Simulation summary

## YAl2 (Fd-3m, cubic), at 1 GPa
PBEsol results
DOS within ~0.2 eV of E_F: 0.613 states/eV per atom

## BaPbSn2O6 (P4/mmm, tetragonal), -0.5% uniaxial strain along [001]
PBE results
strain energy E_s: 0.280 meV/atom
σ (uniaxial, tension positive): -1.112 GPa